Calculated properties

According to r2SCAN+rVV10, an N atom (in F2N; bonded to 2 F, and to Ge of the surface) of reacted NF3 (split into F2N (on Ge) and F (on Ge)) on pristine p(2×2)-reconstructed Ge(100) with buckled dimers (coverage 0.78 per nm²) (remark: other products may be lower) has a length of the shortest nitrogen–fluorine bond of 1.41 Å, a longest N–F bond length of 1.43 Å, a length of the N-Ge bond to the substrate of 1.98 Å and a z − z(top heavy atom of the adsorbate-free surface) of 1.3 Å.